Calculated properties

When the (0001) surface of rhombohedral indium selenide In3Se4 in No. 166 is calculated with the study of adsorption in HSE06 (starting from r²SCAN+rVV10's structures), the ΔE_ads(OH) at the HSE06 level is 0.87 eV.

When the (110) surface of orthorhombic barium neodymium iron oxide Ba2Nd2Fe4O11 in No. 65 is calculated with the study of adsorption in HSE06 (starting from r²SCAN's structures), the ΔE_ads(OH) at the HSE06 level is 0.32 eV.